Calculated properties

r2SCAN run on zirconium ditelluride (ZrTe2) [#164], two-dimensional crystal, 3 layers finished: DOS near EF (about ±0.2 eV) = 0.260 states/eV per atom
r2SCAN+D3(BJ)-ATM run on A-type yttria(11-20) slab [#164], 11.0 Å film finished: conduction band minimum below the vacuum level = 1.17 eV [experiment: Y2O3 (Ia-3): electron affinity 1.84 eV]